Simulation summary

According to DFT (r2SCAN), Ba₄Mn₂TiSnO₁₁ [P4₂/mmc] has a bulk modulus B of 146 GPa. According to DFT (r2SCAN), ScCo₂Pt [P4mm] has a volume of 14.7 A^3/atom. At the r2SCAN+U level, Mn₄TiTc₃O₁₂ [R3c] shows a calculated band gap E_g of 1.25 eV. At the DFT (r2SCAN) level, Ag₂MgO₂ [R-3m] (remark: the magnetic order is undecided) shows a net spin moment of 0.03 Bohr magnetons per atom.